Computed values

CsCl-type cesium iodide(110) slab, 19.1 Å film / PET-OMAD-S (machine-learned potential) / surface energy: 0.1 J/m2
rutile-type zirconia(100) slab, 9.7 Å film / rigid-ion Morse (force field) / surface energy: 2.5 J/m2 [expt.: ZrO2 (amorphous): mean surface energy = 0.7 J/m² (surface enthalpy, derived from calorimetric data)]
tetragonal CaMn₂Pb₂(100) slab in I4/mmm, 9.0 Å film / DFT (PBE) (remark: not the ground state) / surface energy: 0.7 J/m2
tetragonal In₅P₂As₂Sb(100) slab in I4̄m2, 6.4 Å film / DFT (PBE) (remark: doubtful: it includes the strain energy of another functional's geometry) / surface energy: 0.5 J/m2
rhombohedral CdGePAs(112̄0) slab in R3m, 4.1 Å film / PET-OMAD-S (machine-learned potential) / surface energy: 0.4 J/m2
monoclinic Bi₂Sb₂STe₅(010) slab in Cm, 4.3 Å film / DFT (PBEsol) / surface energy: 0.3 J/m2
trigonal K₂Sb₂HfS₆(101̄0) slab in P3̄, 5.9 Å film / MACE-MPA-0 (machine-learned potential) / surface energy: 0.3 J/m2
orthorhombic PtNiSi₂(010) slab in Pmn2₁, 16.2 Å film / MACE-MPA-0 (machine-learned potential) / surface energy: 1.7 J/m2
tetragonal Co₂HfSi₂(100) slab in I4/mmm, 5.5 Å film / DFT (r2SCAN) / surface energy: 2.8 J/m2
cubic MgO (magnesium oxide) in Fm3̄m, (110) surface, 6.0 Å film / revTPSS / surface energy: 2.3 J/m2 [expt.: MgO (Fm-3m): mean surface energy = 1 J/m² (298 K, in vacuum or inert gas)]
tetragonal WMoN(110) slab in I4₁md, 4.5 Å film / DFT (PBE) (remark: doubtful: it includes the strain energy of another functional's geometry) / surface energy: 2.8 J/m2
rhombohedral NiMn(101̄0) slab in R3̄m, 6.3 Å film / PET-OMat-S (machine-learned potential) / surface energy: 2.3 J/m2
cubic Rb₂SbCl₆(111) slab in Fm3̄m, 11.7 Å film / DFT (PBEsol) / surface energy: 0.1 J/m2
monoclinic NbAs₂ (niobium diarsenide) in C2/m, (100) surface, 4.1 Å film / PET-MAD-S 1.6 (machine-learned potential) / surface energy: 1.1 J/m2
orthorhombic Si₃C(110) slab in Imm2, 9.7 Å film / DFT (PBEsol) / surface energy: 1.5 J/m2
orthorhombic SnSi₂CGe₂(100) slab in Imm2, 5.6 Å film / DFT (PBEsol) / surface energy: 1.2 J/m2